Calculated properties

Within r2SCAN+D3(BJ), rhombohedral ThOHBr [R-3m] is found to have a lowest optical phonon at the zone centre (negative if imaginary) of 57.14 cm⁻¹.
Within HSE, cubic Hf-Ni-Rh-In compound HfNiRhIn [F-43m] is found to have a lowest optical phonon at the zone centre (negative if imaginary) of 115.0 cm⁻¹.
rhombohedral lanthanum aluminum silver sulfide LaAl4AgS8 [R3m] was studied in GGA-PBEsol, where its lowest optical phonon at the zone centre (negative if imaginary) equals 34.55 cm⁻¹, its mean electronic relative permittivity equals 6.790 and its long-wavelength refractive index (mean over directions) equals 2.606.
rhombohedral magnesium platinum germanide Mg3Pt3Ge [R-3m] was studied in HSE, where its lowest optical phonon at the zone centre (negative if imaginary) equals -40.97 cm⁻¹.